DFT results

monoclinic ordered Mg₀.₅Zn₂.₅Au (space group C2/m) was studied in r²SCAN, where its DOS near E_F (about ±0.4 eV) equals 0.260 states/eV per atom.
a tetragonal LaFeCN(100) slab (space group P4/nmm) (9.0 Å thin film) was studied in HSE, where its workfunction equals 2.70 eV.